Calculated properties

Crystal	Symmetry	Method	Result
monoclinic TaNb3Se8	Pm, No. 6	r²SCAN+rVV10	energy above hull 0.0 meV/atom; cohesive energy 5.18 eV/atom; density 6.74 g/cm³; formation energy with spin-orbit coupling -0.993 eV/atom
Y5IrAu2	Pbam	r2SCAN meta-GGA	states at the Fermi level per eV per atom of its element (Y 4d) 0.91; states at the Fermi level per eV per atom of its element (Ir 5d) 0.11; states at the Fermi level per eV per atom of its element (Au 5d) 0.067